Cu at the Σ3 (112)[1-10] symmetric tilt grain boundary in bcc W, one solute atom per 0.74 nm² | RPBE (remark: the same calculation in r2SCAN missed its lab check) | lowest segregation energy, referenced to a substitutional site in bulk W (negative values favour segregation) -0.37 eV